orthorhombic HfO₂ (Pca2₁, No. 29), Sc_Hf-N_O associate, charge +3, spin 1/2, on the O site with 3 Hf at a mean 2.10 Å, about C1 symmetry, nucleus: O with 1 N at 1.34 Å, 1 Sc at 2.14 Å and 2 Hf at 2.36 to 2.81 Å, 1.34 Å from the atom with the most spin; HSE06 (remark: the electron may be partly the host's own); ¹⁷O isotropic hyperfine coupling constant: -20.1 MHz; anisotropic ¹⁷O hyperfine coupling constant b (A∥ = a + 2b): -35.4 MHz; nuclear quadrupole coupling constant of ¹⁷O: -12.2 MHz; electric field gradient asymmetry parameter: 0.41; Voronoi spin population of the atom: 0.190 electrons; s-projected spin magnetization within the atom's PAW sphere: 0.003 electrons